Simulation summary

Task: estimate the r2SCAN-D4//ωB97X-D3(BJ) result for loss of a neutral Mg atom on electron ionization of gaseous Mg(SH) to leave SH⁺ and 2 free electrons (remark: not checked against measurements).
Answer: thermochemical threshold at 0 K 12.61 eV

Task: estimate the HSE06-D3(BJ)//r2SCAN+rVV10 result for the reaction AlH2* + F* + H2(g) → AlH3* + HF(g) at the added Al atom (originally bonded to 5 F) on AlF₃/α-AlF₃(011̄2) with one AlF₃ unit added (1.92 nm² cell) (remark: not checked against measurements; a state may be metastable).
Answer: ligand uptake energy (negative = exothermic) 2.11 eV